Computed values

compound & case & theory & remark & barrier to permeation (highest point of the easiest path through the glass, relative to the free gas) [eV] & barrier to diffusion (highest point of the easiest path through the glass, relative to the lowest site) [eV] \\
\hline
TiSi2O6 in the amorphous state & one CO2 molecule, at one cell's bottleneck, in a ring of 3 Ti, 5 Si and 8 O atoms, centred 2.22 Å from the nearest atom of the undisturbed glass, closest contact O to O 2.50 Å & PBE0-D3(BJ) on r2SCAN+rVV10 geometries & not checked against measurements; a learned potential made the glass; bonds of the glass change; for the intact gas, which may also react with the glass; counted from a lower form of the glass & 1.26 & 1.44 \\